{"formula": "interstitial V in amorphous Ru72B28", "case": "relaxed from the largest voids, mean over sites", "xc": "DFT-r2SCAN", "remark": "a learned potential made the glass", "net Bader charge on V in the relaxed resting position [e]": 1.21, "volume of the Bader basin of V at its resting site [Å³]": 8.6, "magnetic moment of V at its equilibrium site [μB]": 0, "nearest-neighbour distance from V at its equilibrium position [Å]": 2.27}